formula; space group; method; ρλ along the worst axis [×10⁻¹⁶ Ω m²]
InIrTi; #12; r2SCAN; 16.9